Within PET-OMat-S (machine-learned potential), a sheet of GaTaTe4 in P2/m (1 layer) (remark: doubtful: it includes the strain energy of another functional's geometry) is found to have an E_form of -0.20 eV/atom. the Mn2NiZn(1 1 0) surface in P4/mmm (thickness t = 4.1 Å) was studied in DFT-PBEsol, where its vacuum work function equals 4.58 eV. the ordered NiGe0.5Si0.5(0 1 0) surface in P2_1/m (thickness t = 3.4 Å) was studied in DFT-PBE, where its average nearest-neighbor distance ⟨dNN⟩ equals 2.248 Å, its slab thickness between the outermost nuclei equals 2.930 Å and its separation of the closest pair of atoms equals 2.211 Å. Within optB88-vdW, ordered Sr0.5Ca0.5TiO3 in Fm-3m is found to have a bulk modulus B of 182 GPa. Si_B in α-Li3BN2 (1 in every 4 substituted) was studied in vdW-DF, where its total spin magnetic moment of the cell equals 1 μ_B and its highest spin moment of any atom equals 0.344 μ_B. A (001) film of IrGe (about 9 Å thick) was studied in DFT-PBEsol, where its vacuum work function equals 4.63 eV. Within DFT-PBE, L10 AuAg is found to have a V/N of 17.9 Å³/atom. The (0001) surface of Mo3InTe3 in P63/m (11.5 Å film) was studied in DFT-PBEsol, where its vacuum work function equals 4.63 eV.